DFT results

Calculations on Ga2SeS (P3m1) (+1% uniaxial strain along [1-100]) with PBE+D3(BJ) yield a volume per atom of 23.2 Å3/atom.
With GFN1-xTB (tight binding), we obtain for ordered GaP₀.₄As₀.₆ (Imm2, No. 44) (-2% uniaxial strain along [010]) a total energy per atom referenced to zero strain of 2.701 meV atom⁻¹ and a σ (uniaxial, tension positive) of -1.903 GPa.
With DFT (PBEsol), we obtain for CuPF₄ (Cmmm, No. 65) (at 8 GPa) a DOS within ~0.2 eV of EF of 0.433 states/eV per atom, a spin polarization ratio near the Fermi energy of -62.74 % and a maximum local spin moment of 0.171 μB.
With DFT (PBEsol), we obtain for ScCu₃Se₃ (R3̄, No. 148) (-1.5% biaxial strain in the (0001) plane) a calculated smallest valence-to-conduction band gap at the same k-point of 0.687 eV.
With DFT (PBEsol), we obtain for Sn₄O₇Te (Pmm2, No. 25) a volume per atom of 15.2 Å3/atom.
Calculations on h-MgO with DFT (LDA) yield a ΔHf of -2.98 eV per atom. As measured, MgO (Fm-3m) has a formation enthalpy of -602 kJ/mol (298 K).
Calculations on MoSnTe₄ (P3m1, No. 156) with rVV10 yield a volume per atom of 30.1 Å3/atom.
Calculations on SnZnTe₂ (Cm, No. 8) with DFT (PBEsol) yield a volume per atom of 27.5 Å3/atom.
With DFT (PBEsol), we obtain for tetragonal perovskite KNbO₃ (-2.25% uniaxial strain along [110], other dimensions held) a CBM effective mass of 0.39 m_e.
With DFT (PBEsol), we obtain for ordered Sn₁.₅Ge₁.₅N₄ (Pm, No. 6) (+2% biaxial strain in the (001) plane) a cell parameter a of 8.434 Å, a unit cell dimension b of 3.306 Å, a unit-cell edge length c of 8.392 Å, a theoretical density of 5.595 g cm⁻³, an average nearest-neighbor distance ⟨dNN⟩ of 1.900 Å and a shortest Sn–X distance (X in the first shell) of 1.997 Å.
Calculations on Ba₂AgSb (Fm3̄m, No. 225) (+3% biaxial strain in the (001) plane) with SevenNet-l3i5 (machine-learned potential) yield a total energy per atom referenced to zero strain of 10.07 meV atom⁻¹ and an avg. in-plane stress (+ = tension) of 1.421 GPa.
With HSEsol, we obtain for a 2D form of GeS (-1.2% uniaxial strain in its plane, at right angles to a shortest lattice vector) an ionization energy of 4.96 eV.
With PET-OMAD-S (machine-learned potential), we obtain for SrCaCd₄As₄ (C2/m, No. 12) a volume per atom of 24.3 Å3/atom.
Calculations on TlSbSn₂O₆ (Amm2, No. 38) with DFT (PBEsol) yield a ΔHf of -1.40 eV per atom.
With DFT (LDA), we obtain for NaTlSe2 (I-4m2) a volume per atom of 24.0 Å3/atom.
With PBE+D3(BJ), we obtain for AuAgO₈Br₂ (R3m, No. 160) (at 3 GPa) a theoretical density of 4.633 g cm⁻³, an average nearest-neighbor distance ⟨dNN⟩ of 1.786 Å, a shortest O–X distance (X in the first shell) of 1.631 Å, a maximum first-shell O–neighbour separation r_max of 1.657 Å and a (V − V0)/V0 of -32.05 %.
Calculations on Ag₂Cr₂MnO₇ (P4̄2₁m, No. 113) with PBE+U yield a net spin moment of 0.58 μ_B/atom.
Calculations on Cs₂RbF₃ (I4/mmm, No. 139) (+2.4% biaxial strain in the (110) plane) with DFT (PBE) yield a volume per atom of 28.0 Å3/atom.
Calculations on TaVTe2 (R-3m) with SevenNet-l3i5 (machine-learned potential) (remark: doubtful: it relaxed to a cell whose proportions differ from the given one's by over 8%) yield a lowest optical phonon frequency at Γ (imaginary shown as negative) of 86.71 cm-1.
Calculations on ordered Cd₀.₅Zn₀.₅Te (R3m, No. 160) (+1% uniaxial strain along [11-20]) with DFT (PBE) yield a cell parameter a of 4.517 Å, a unit-cell edge length c of 22.23 Å, a theoretical density of 5.456 g cm⁻³, an average nearest-neighbor distance ⟨dNN⟩ of 2.726 Å, a shortest Te–X distance (X in the first shell) of 2.674 Å and a maximum first-shell Te–neighbour separation r_max of 2.854 Å.
With DFT (PBEsol), we obtain for RbBiO₃ (Pm3̄m, No. 221) (-2.4% uniaxial strain along [110], other dimensions held) (remark: doubtful) a DOS within ~0.2 eV of EF of 0.392 states/eV per atom.
With PW91, we obtain for rock-salt InN (Fm-3m) (on the lattice of ScN) a calculated energy band gap of 0.74 eV. Experimentally, InN (phase not stated) has a band gap of 0.7 eV (298 K, low doping, approximate).
Calculations on ordered YTe₀.₅Se₀.₅ (R3̄m, No. 166) with DFT (r2SCAN) yield a DOS within ~0.2 eV of EF of 0.398 states/eV per atom.
With MACE-MPA-0 (machine-learned potential), we obtain for TiS (P-6m2) an energy relative to the R3̄m phase of -64.58 meV atom⁻¹.